Calculated properties

We ran r²SCAN+rVV10 on LiCe3N3Te2 [R3m] and found that its theoretical density is 6.67 g/cm^3, its decomposition energy (negative if stable) is 108 meV per atom and its atomization energy per atom is 5.39 eV per atom. We ran r²SCAN on Sr2H3I [P-3m1] and found that its theoretical density is 4.25 g/cm^3, its decomposition energy (negative if stable) is 2 meV per atom and its atomization energy per atom is 2.99 eV per atom. We ran GGA-PBE on SrAgGe [P63/mmc] and found that its theoretical density is 5.62 g/cm^3, its atomization energy per atom is 3.04 eV per atom and its DOS at EF is 0.81 per eV per atom. When YNaSe2 [R-3m] is calculated with r²SCAN+rVV10, the theoretical density is 4.45 g/cm^3 and the atomization energy per atom is 4.71 eV per atom. When IrScAs [F-43m] is calculated with GGA-PBE, the theoretical density is 9.05 g/cm^3, the decomposition energy (negative if stable) is 172 meV per atom, the atomization energy per atom is 5.60 eV per atom and the DOS at EF is 0.85 per eV per atom. We ran r²SCAN on Ni4TmB [P6/mmm] and found that its theoretical density is 9.66 g/cm^3, its decomposition energy (negative if stable) is -21 meV per atom and its DOS at EF is 0.37 per eV per atom. We ran r²SCAN+rVV10 on Ta2O3F4 [Cmcm] and found that its theoretical density is 6.65 g/cm^3, its decomposition energy (negative if stable) is 4 meV per atom and its atomization energy per atom is 6.56 eV per atom. We ran r²SCAN+rVV10 on 2H-AlAuO2 [P63/mmc] and found that its theoretical density is 9.64 g/cm^3, its decomposition energy (negative if stable) is 19 meV per atom and its atomization energy per atom is 5.44 eV per atom. In the lab, Cd2P2O7 (P-1) shows a density of 4.965 g/cm³. We ran r²SCAN+D4 on Cd2P2O7 [C2/m] and found that its theoretical density is 4.87 g/cm^3. When Pr2FeAl4Si2 [I4/mmm] is calculated with DFT-LDA, the theoretical density is 4.99 g/cm^3 and the DOS at EF is 0.61 per eV per atom. When TiC (Fm-3m) is measured, the density is 4.93 g/cm³ (cubic, 293 K) and the cohesive energy is 7.1 eV per atom (cubic, atomization energy from thermochemical data at 298 K). When rock-salt TiC [Fm-3m] is calculated with r²SCAN, the theoretical density is 4.91 g/cm^3, the decomposition energy (negative if stable) is -48 meV per atom, the atomization energy per atom is 7.13 eV per atom and the DOS at EF is 0.12 per eV per atom. We ran r²SCAN+rVV10 on LiKS [P4/nmm] and found that its theoretical density is 2.04 g/cm^3, its decomposition energy (negative if stable) is -51 meV per atom and its atomization energy per atom is 3.32 eV per atom.